DFT results

clean Cu(111), reaction C2F3O2* → CF3* + CO2 at a full inhibitor layer of CF3COOH (bound by CF3COOH → C2O2F3* + ½ H2; 6.1 per nm²), 1.48 nm² cell | transition-state theory on r2SCAN+rVV10 (remark: this method missed its lab check on layers' densities and losses; faster ways of decomposing weren't searched; other bonds change too; with estimated vibrations) | log10 of the net rate per site in s⁻¹, ignoring competing reactions (150 °C) -18.1 | log10 of the net rate per site in s⁻¹, ignoring competing reactions (250 °C) -12.1 | log10 of the net rate per site in s⁻¹, ignoring competing reactions (350 °C) -8.0 | log10 of the net rate per site in s⁻¹, ignoring competing reactions (450 °C) -5.1
α-cristobalite SiO2(101) surface with 4.9 single silanol groups per nm², band of the Mo-Cl stretch of Cl bonded to Mo (mixed with the skeletal bend at Mo bonded to three Cl and two O; one mode per cell) at the reacting site after the step O-MoCl4* + H2O → O-MoCl3(OH)* + HCl (earlier: MoCl5 binds at O-H and loses Cl as HCl), 1.6 nm² cell | rev-vdW-DF2 (remark: not checked against measurements; the product may have lower forms; less sure, as it couples to atoms that were held) | infrared intensity (per cell, field normal to the surface) 40 km/mol
atomic H adsorbed on Al-terminated RuAl(100) precovered with 1.9 tmm per nm², 1.07 nm² cell, tmm: trimethylenemethane | rev-vdW-DF2 | shortest bond from adsorbate H to surface Al 1.62 Å
oxygen-doped wurtzite Al0.75Sc0.25N (12.5% of the anion sites) with 4.17% compensating cation vacancies, stress-free, one quasi-random Al34Sc12N42O6 cell, single domain | PBEsol (remark: not checked against measurements) | elastic constant C11 287 GPa | elastic constant C12 137 GPa | elastic constant C13 115 GPa | elastic constant C33 214 GPa | elastic constant C44 92 GPa
the gas-phase ion-pair formation e⁻ + Ni(CO)3(NH3) → Ni(CO)3⁻ + NH3⁺ + e⁻ | B2GP-PLYP-D3(BJ)//ωB97X-D3(BJ) (remark: not checked against measurements; spin-contaminated) | thermochemical threshold energy at 0 K 10.21 eV
polar orthorhombic (Pca21) Hf0.5Zr0.5O2 with Y on 6.25% of the cation sites and compensating vacancies on 1.56% of the O sites, clamped to the polar phase's (111) plane at +2% biaxial strain, in its own lowest orientation, one quasi-random Hf15Zr15Y2O63 cell | PBEsol (remark: not checked against measurements) | shortest edge of the pseudocubic cell 5.093 Å | middle edge of the pseudocubic cell 5.118 Å | longest edge of the pseudocubic cell 5.292 Å
amorphous mixed oxide of indium, gallium and zinc in the atomic proportions 1:3:2, O atom (neighbours Ga at 1.85 Å (which has 4 O), Ga at 1.93 Å (4 O), Ga at 2.05 Å (5 O)), defect-free, quenched sample 2 | r2SCAN (remark: not checked against measurements; a learned potential made the glass) | initial-state O 1s binding-energy shift (relative to its element's mean in the defect-free film) 0.43 eV
pseudomorphic Pd on Au(100) | r2SCAN+rVV10 (remark: this method missed its lab check on wetting) | binding energy per atom of the first monolayer against free atoms (positive if bound) 4.18 eV | energy per atom to bury the first monolayer under the substrate's top layer -0.49 eV
c-Si, interstitial Re (Re_i), charge 0, spin 1/2, about D2 symmetry, nucleus: Si with 4 Si at 2.35 to 2.39 Å and 1 Re at 2.72 Å, 2.72 Å from the atom with the most spin, mean of 2 alike, the higher in isotropic coupling's size of 2 such | DD-PBE0 on HSE06 geometries (remark: sensitive to the k-mesh) | net spin on the atom (in its Voronoi cell) 0.012 electrons
non-crystalline InGaZnO4 formed by cooling at 3 kelvin per picosecond, O atom (neighbours Ga at 1.83 Å (which has 4 O), Ga at 1.93 Å (5 O), Zn at 2.04 Å (4 O)), defect-free, quenched sample 4 | HSE06 ΔSCF on r2SCAN geometries (remark: not checked against measurements; a learned potential made the glass) | core-level O 1s binding-energy shift (relative to its element's mean in the defect-free film) -0.27 eV
Ga dangling bond back-bonded to three As atoms near the HfO2/GaAs(110) interface, 1.0 Å into the GaAs from interface 2, the lower (110) face of GaAs against HfO2, total charge 0, reaction: Ga• + HF → Ga-F + H | HSE06 (remark: one path at one site in one model; the released atom ends up bonded, not free; not checked against measurements) | energy of the initial state relative to the neutral dangling bond alone and HF in the gas 0.24 eV | energy of the final state relative to the neutral dangling bond alone and HF in the gas -0.59 eV | reaction energy from separated reactants to separated products 0.60 eV
SiCl2 on bare C54-phase TiSi2(001), coverage 0.64 per nm², intact | optB88-vdW (remark: not checked against measurements; the thin slab distorts; the surface is metastable, as it has a lower form; at best metastable, as a reacted form is lower in r2SCAN+rVV10) | adsorption energy (negative if bound) -2.77 eV